First-principles data

TiNbO4 [C2/m] | BEEF-vdW (remark: doubtful: the average over energy may be far from the value at the Fermi level itself, and can even change the other way) | electronic DOS in a window of about ±0.4 eV centered on the Fermi energy 0.548 states/eV per atom
Ir4Rh2NiAl7 [C2/m] | HISS | electronic DOS in a window of about ±0.4 eV centered on the Fermi energy 0.241 states/eV per atom
molybdenum mononitride [Pnma] | GGA-PBEsol | electronic DOS in a window of about ±0.4 eV centered on the Fermi energy 0.418 states/eV per atom
ZrPt3S4Se4 [P3m1], at 1 GPa | rMS-RPBEl | electronic DOS in a window of about ±0.4 eV centered on the Fermi energy 0.141 states/eV per atom